DFT results

a 6-atom Rh cluster on bare monoclinic WO3(001), lowest flat-lying form
functional: r2SCAN+rVV10
remark: may include a change of the surface itself; the flat form isn't level
shortest Rh-Rh distance in the cluster: 2.40 Å
min. distance to a surface oxygen atom: 1.91 Å
cluster net charge from Bader analysis: 1.75 e
cluster net spin magnetic moment from Hirshfeld analysis: 1.8 μ_B
adhesion energy of the cluster to the support, without cluster relaxation energy (positive = attractive): 6.68 eV